First-principles data

We ran GGA-PBEsol on Cr3Mo2WB6 in C2 (remark: without LO-TO splitting) and found that its highest-frequency Γ mode without LO–TO splitting is 795 1/cm.
When ZnPtAl5 in P4/mmm is calculated with MACE-MPA-0 (machine-learned potential) (remark: without LO-TO splitting), the highest-frequency Γ mode without LO–TO splitting is 294 1/cm.
When Sc3In3Ga2N8 in P2/m is calculated with PET-OMat-S+D3(BJ) (machine-learned potential) (remark: without LO-TO splitting), the highest-frequency Γ mode without LO–TO splitting is 624 1/cm.
We ran PET-OMat-S (machine-learned potential) on LiCdN in R3m (remark: without LO-TO splitting) and found that its highest-frequency Γ mode without LO–TO splitting is 1826 1/cm.
When LiCaAs in P-6m2 is calculated with WC (remark: without LO-TO splitting), the highest-frequency Γ mode without LO–TO splitting is 449 1/cm.
We ran r²SCAN on InGa2NAs2 in Imm2 (remark: without LO-TO splitting) and found that its highest-frequency Γ mode without LO–TO splitting is 443 1/cm.
When VCo in Pm-3m is calculated with r²SCAN (remark: without LO-TO splitting), the highest-frequency Γ mode without LO–TO splitting is 236 1/cm.
We ran MEAM (force field) on Mg5Y in Cmmm (shear strain of +1.2% between the [001] and [100] directions) (remark: without LO-TO splitting) and found that its highest-frequency Γ mode without LO–TO splitting is 225 1/cm.
We ran HSE on SrCaLa2Rh in P4/mmm (remark: without LO-TO splitting) and found that its highest-frequency Γ mode without LO–TO splitting is 184 1/cm.
When CoIr3Sb4Te4 in R3 is calculated with r²SCAN (remark: without LO-TO splitting), the highest-frequency Γ mode without LO–TO splitting is 235 1/cm.
We ran HSE on Al4N3P in Pm (-1.5% biaxial strain in the (001) plane) (remark: without LO-TO splitting) and found that its highest-frequency Γ mode without LO–TO splitting is 749 1/cm.
We ran GAM on BaSrAgBi in F-43m (remark: without LO-TO splitting) and found that its highest-frequency Γ mode without LO–TO splitting is 95 1/cm.